First-principles data

Formula, System, Functional, Remark, Areal density of contacts from the film's O to the electrode's Ru [per nm²], Shortest length of contacts from the film's O to the electrode's Ru [Å], Mean length of contacts from the film's O to the electrode's Ru [Å], Areal density of contacts from the film's Hf to the electrode's Ru [per nm²], Shortest length of contacts from the film's Hf to the electrode's Ru [Å], Mean length of contacts from the film's Hf to the electrode's Ru [Å]
zero-bias MIM junction of FE HfO₂(111) (Pca2_1) with Ru(0001) on both sides, "10 cation planes thick, hcp Ru strained to fit the film, abrupt single-domain model, polarization counted from cubic fluorite, at the interface that the polarization points toward", r2SCAN+rVV10, not checked against measurements, 6.7, 2.05, 2.10, 31.2, 2.97, 3.35